La$_{3}$PtTe$_{2}$ (space group I4/mmm), (1 0 0) face, 4.5 Å film by PBEsol (remark: doubtful) -> mean density of states in a window of roughly ±0.2 eV centred on E$_{F}$ 1.520 states/eV per atom
InAuAs$_{2}$ (space group C2/m), (0 1 0) face, 5.5 Å film by rMS-RPBEl (remark: doubtful) -> mean density of states in a window of roughly ±0.2 eV centred on E$_{F}$ 0.315 states/eV per atom
LaRhGa$_{3}$ (space group I4mm), (1 0 0) face, 6.4 Å film by PBEsol -> mean density of states in a window of roughly ±0.2 eV centred on E$_{F}$ 0.743 states/eV per atom
Ti$_{2}$Sn (space group Cmcm), (0 0 1) face, 4.4 Å film by PBEsol -> mean density of states in a window of roughly ±0.2 eV centred on E$_{F}$ 1.512 states/eV per atom
Pd$_{2}$Ag$_{7}$ (space group P-31m), (10-10) face, 8.5 Å film by r2SCAN (remark: doubtful) -> mean density of states in a window of roughly ±0.2 eV centred on E$_{F}$ 0.381 states/eV per atom
Sc$_{3}$Ir$_{2}$Co (space group Cmmm), (0 1 0) face, 13.4 Å film by PBEsol -> mean density of states in a window of roughly ±0.2 eV centred on E$_{F}$ 0.658 states/eV per atom, maximum site-projected spin moment 0.000 μ_B
MgAg8In2 (space group C2/m), (100) surface, 13.9 Å film by LDA (remark: doubtful) -> mean density of states in a window of roughly ±0.2 eV centred on E$_{F}$ 0.304 states/eV per atom
TiNb, slab cut parallel to the (110) plane, about 14 Å thick, with Zn for the outermost Nb by PBEsol -> mean density of states in a window of roughly ±0.2 eV centred on E$_{F}$ 1.548 states/eV per atom
Sc$_{2}$Co$_{3}$Al, slab cut parallel to the (10-10) plane, about 9 Å thick (on the ordered crystal's own axes), with Fe for the outermost Co by r2SCAN -> mean density of states in a window of roughly ±0.2 eV centred on E$_{F}$ 0.741 states/eV per atom, spin polarization around the Fermi energy -23.56 %, maximum site-projected spin moment 2.803 μ_B
SrPt$_{2}$GaGe (space group P4/nmm), (1 0 0) face, 6.5 Å film by PBEsol (remark: doubtful) -> mean density of states in a window of roughly ±0.2 eV centred on E$_{F}$ 0.422 states/eV per atom
TaIr, slab cut parallel to the (101) plane, about 11 Å thick ({210} on the underlying cubic axes), with Rh for the outermost Ir by LDA -> mean density of states in a window of roughly ±0.2 eV centred on E$_{F}$ 0.936 states/eV per atom
Mo$_{2}$N (space group Pmmn), (1 0 0) face, 4.3 Å film by PBEsol -> mean density of states in a window of roughly ±0.2 eV centred on E$_{F}$ 0.578 states/eV per atom